Simulation summary

At the r²SCAN level, a Ga atom (neighbours O at 1.87, 1.96, 2.13 and 2.21 Å; nearest metal Zn at 3.02 Å; 1.76 Å from the defect) with the most spin in its sphere at an O vacancy (charge +1; the missing O was bonded to 2 Ga and 1 Zn; nearest metals Ga at 1.8 Å, Zn at 2.1 Å, Ga at 2.5 Å, In at 3.4 Å and In at 3.7 Å) in amorphous InGaZnO4 of low density (5.24 g/cm³) (remark: not checked against measurements; a learned potential made the glass; this method's Ga and In couplings were 30 to 70% too small in two measured radicals; the isotropic part lacks core polarization; this form is never the stable one in HSE06) shows a ⁶⁹Ga isotropic HFC constant of 3341 MHz, a smallest-magnitude principal component of the ⁶⁹Ga HFC tensor of 3274 MHz, a principal ⁶⁹Ga HFCC (middle in magnitude) of 3278 MHz and a principal ⁶⁹Ga hyperfine coupling constant of largest magnitude of 3469 MHz.
According to LAK on r²SCAN geometries, a Ga atom (neighbours O at 1.84, 1.90 and 1.91 Å; nearest metal Ga at 2.82 Å; 1.92 Å from the defect) with the most spin in its sphere at an O vacancy holding one H (charge 0; as H on metal; the missing O was bonded to 3 Ga; nearest metals Ga at 1.7 Å, Ga at 1.9 Å, Ga at 2.2 Å, Zn at 3.1 Å and Ga at 3.1 Å) in Ga-Zn-O in the amorphous phase (Ga:Zn at. ratio 2:1) (remark: not checked against measurements; a learned potential made the glass; the isotropic part lacks core polarization; this form is never the stable one in HSE06) has a ⁶⁹Ga isotropic HFC constant of 2590 MHz, a smallest-magnitude principal component of the ⁶⁹Ga HFC tensor of 2516 MHz, a principal ⁶⁹Ga HFCC (middle in magnitude) of 2517 MHz and a principal ⁶⁹Ga hyperfine coupling constant of largest magnitude of 2735 MHz.
At the LAK on r²SCAN geometries level, a Ga atom (neighbours O at 1.86, 1.87 and 1.91 Å; H at 2.18 Å; nearest metal Ga at 3.07 Å; 1.7 Å from the defect) with the most spin in its sphere at an O vacancy holding one H (charge 0; as H on metal; the missing O was bonded to 3 Ga; nearest metals Ga at 1.7 Å, Ga at 1.8 Å, Ga at 2.0 Å, Ga at 3.2 Å and Ga at 3.5 Å) in amorphous Ga-Zn oxide (Ga:Zn = 5:1) (remark: not checked against measurements; a learned potential made the glass; the isotropic part lacks core polarization; this form is never the stable one in HSE06) shows a ⁶⁹Ga isotropic HFC constant of 2393 MHz, a smallest-magnitude principal component of the ⁶⁹Ga HFC tensor of 2332 MHz, a principal ⁶⁹Ga HFCC (middle in magnitude) of 2333 MHz and a principal ⁶⁹Ga hyperfine coupling constant of largest magnitude of 2515 MHz.
According to r²SCAN, a Ga atom (neighbours O at 1.80, 1.84 and 1.90 Å; nearest metal Ga at 2.61 Å; 3.78 Å from the defect) at an O vacancy holding one H (charge 0; as H on metal; the missing O was bonded to 3 Ga; nearest metals Ga at 1.7 Å, Ga at 1.8 Å, Ga at 2.4 Å, Ga at 3.0 Å and Ga at 3.2 Å) in amorphous Ga$_{2}$O$_{3}$ (remark: not checked against measurements; a learned potential made the glass; this method's Ga and In couplings were 30 to 70% too small in two measured radicals; the isotropic part lacks core polarization; this form is never the stable one in HSE06) has a ⁶⁹Ga isotropic HFC constant of 1170 MHz, a smallest-magnitude principal component of the ⁶⁹Ga HFC tensor of 1107 MHz, a principal ⁶⁹Ga HFCC (middle in magnitude) of 1114 MHz and a principal ⁶⁹Ga hyperfine coupling constant of largest magnitude of 1290 MHz.